Simulation summary

Compound & Space group & Case & Theory & V-d weight at the CBM (freestanding layer) [%] \\
\hline
PS$_{3}$V & P$\bar{3}$1m & orbitals: P S V & r2SCAN+rVV10 & 27 \\
Br$_{2}$NV & C2/m & orbitals: Br N V & r2SCAN+rVV10 & 51 \\